Calculated properties

Compound; Symmetry; Case; Functional; Remark; Result
Mg4B6O12Se; I-43m; -; r2SCAN; -; "elastic constant (C11) 262 GPa; elastic constant (C12) 131 GPa; elastic constant (C44) 85.7 GPa"
K3BiO3; I-43m; -; r2SCAN; -; "electron Frohlich coupling 5.08; electron polaron binding 203 meV; electron polaron mass 7.9 m_e; mean longitudinal polar phonon 37 meV"
BaB2S4; #9; -; r2SCAN; -; "strongest infrared line 875 cm-1; strongest infrared line's intensity 472 km/mol; total infrared intensity 2513 km/mol; highest polar longitudinal frequency 916 cm-1"
BiBO3 (bismuth orthoborate); #14; p-type carriers; HSE06 + SOC; -; "highest power factor over relaxation time (300 K) 4.5 ×10¹⁰ W/(m K² s); highest power factor over relaxation time (600 K) 13 ×10¹⁰ W/(m K² s); highest power factor over relaxation time (900 K) 22 ×10¹⁰ W/(m K² s)"
BeP2O6 (beryllium metaphosphate); #14; -; r2SCAN; -; "rms displacement along one axis at 0 K (Be) 0.060 Å; rms displacement along one axis at 0 K (P) 0.041 Å; rms displacement along one axis at 0 K (O) 0.060 Å"
LaTaO4; Cmc21; holes; HSE06 + SOC; -; "Seebeck coefficient at 300 K (doping 1e+18 per cm³) 738 μV/K; Seebeck coefficient at 300 K (doping 1e+19 per cm³) 540 μV/K; Seebeck coefficient at 300 K (doping 1e+20 per cm³) 342 μV/K; Seebeck coefficient at 300 K (doping 1e+21 per cm³) 149 μV/K"
GeSiS4; I-4; at 600 K; r2SCAN; -; "lattice thermal conductivity 4.3 W/(m K); isotopically pure lattice thermal conductivity 4.3 W/(m K); lattice thermal conductivity in 100 nm grains 3.1 W/(m K); lattice thermal diffusivity 2.5 mm²/s; isochoric heat capacity 1.70 MJ/(m³ K); heat capacity weighted anharmonic linewidth percent of frequency 1.8"
Ag2In2SeS3; #5; p-type carriers; HSE06 + SOC; -; highest power factor over relaxation time (with a coefficient of at least 100 microvolt per K, 300 K) 8.5 ×10¹⁰ W/(m K² s)
CaBi2TiO6; R3; -; r2SCAN; -; "powder d 9.15 pm/V; largest d with pump and harmonic polarised alike 12.0 pm/V; Miller ratio 0.094 pm/V"
α-BaZn2As2; #62; 300 K; r2SCAN; -; "frequency below which heat is carried in 100 nm grains (50%) 51 cm-1; frequency below which heat is carried in 100 nm grains (90%) 122 cm-1"
AlNbO4; C2/m; -; r2SCAN; -; "mean phonon frequency (Al) 395 cm-1; mean phonon frequency (Nb) 279 cm-1; mean phonon frequency (O) 477 cm-1"
SrCrAsO6; P312; at 300 K; r²SCAN+U; -; "lattice thermal conductivity within one 100 nm grain (a) 4.2 W/(m K); lattice thermal conductivity within one 100 nm grain (b) 4.2 W/(m K); lattice thermal conductivity within one 100 nm grain (c) 2.2 W/(m K)"
Nd2CoMnO6; P21/c; at 600 K; r²SCAN+U; -; "cubic forces at classical thermal displacements percent of harmonic 21; four phonon percent of heat carrying phonons scattering 7; tunnelling percent of conductivity 19"
delafossite copper scandium oxide; #166; -; r2SCAN; -; "mean on site force constant (Cu) 170 N/m; mean on site force constant (Sc) 236 N/m; mean on site force constant (O) 218 N/m"
BaBiO(BO3); #62; -; r2SCAN; -; "rms displacement at 298 K (Ba, a) 0.093 Å; rms displacement at 298 K (Ba, b) 0.098 Å; rms displacement at 298 K (Ba, c) 0.086 Å; rms displacement at 298 K (Bi, a) 0.094 Å; rms displacement at 298 K (Bi, b) 0.082 Å; rms displacement at 298 K (Bi, c) 0.097 Å"
alpha-tungsten; -; -; PBEsol + SOC; -; "root mean square Fermi speed 0.89 ×10⁶ m/s; coupling weighted logarithmic mean phonon energy 19 meV; coupling weighted root mean square phonon energy 20 meV; lambda times mean square phonon energy 99 meV²; phonon energy below which half of lambda lies 20 meV; highest phonon energy 28 meV"
Mg2Ir5B2As; #127; -; r²SCAN + SOC; The undoped crystal's own electrons and holes change the coefficient by 10 μV/K or more up to 10²¹ per cm³ at 300 K, up to 10²¹ at 600 K and up to 10²¹ at 900 K, and the second set's often at heavier doping and lower temperature too. Those values, of which some even have their sign reversed, hang on the overlap, and on giving electrons and holes the same relaxation time. r2SCAN can close a real gap; "undoped Seebeck coefficient (a, 300 K) -7 μV/K; undoped Seebeck coefficient (a, 600 K) -11 μV/K; undoped Seebeck coefficient (a, 900 K) -10 μV/K; undoped Seebeck coefficient (c, 300 K) -1 μV/K; undoped Seebeck coefficient (c, 600 K) -3 μV/K; undoped Seebeck coefficient (c, 900 K) -4 μV/K"
hexagonal elpasolite Cs2NaGaF6; -; -; r2SCAN; -; "highest phonon frequency 521 cm-1; mean phonon frequency 221 cm-1; Debye temperature of the mean phonon frequency 424 K; widest phonon gap 61 cm-1; zero point energy 41.1 meV/atom; isochoric specific heat at 298 K 0.469 J/(g K)"
Zr2RuPdSb2; #122; 300 K; r2SCAN; -; "lattice thermal conductivity 13 W/(m K); isotopically pure lattice thermal conductivity 14 W/(m K); lattice thermal conductivity in 100 nm grains 7.8 W/(m K); lattice thermal diffusivity 7.0 mm²/s; isochoric heat capacity 1.86 MJ/(m³ K); heat capacity weighted anharmonic linewidth percent of frequency 0.36"
double perovskite Sr2CdTeO6; -; n-type carriers; HSE06 + SOC; -; "Seebeck coefficient at 900 K (doping 1e+18 per cm³) -515 μV/K; Seebeck coefficient at 900 K (doping 1e+19 per cm³) -319 μV/K; Seebeck coefficient at 900 K (doping 1e+20 per cm³) -140 μV/K"
Ca2OTe; #129; -; r2SCAN; -; "strongest infrared line 317 cm-1; strongest infrared line's intensity 1199 km/mol; total infrared intensity 2467 km/mol; highest polar longitudinal frequency 519 cm-1"
MgV3O9; #15; -; r2SCAN; -; "nearest neighbours (V–O) 1.63 Å; nearest neighbours (Mg–O) 2.05 Å"
ZnBe2Te3; #9; 300 K; r2SCAN; -; "median free path (heat carriers) 210 nm; median speed (heat carriers) 2.3 km/s; median lifetime (heat carriers) 78 ps"
NaLi2AcBi2; P-3m1; -; r²SCAN+rVV10; -; "mean phonon frequency (Na) 148 cm-1; mean phonon frequency (Li) 283 cm-1; mean phonon frequency (Ac) 72 cm-1; mean phonon frequency (Bi) 72 cm-1"